compound & functional & remark & E_seg relative to the most stable bulk Ag site (negative = bound) [eV] \\
\hline
grain boundary diffusion of C along the Σ5 (210)[001] symmetric tilt grain boundary in fcc Ag & RPBE & the same calculation in r2SCAN missed its lab check & -0.19 \\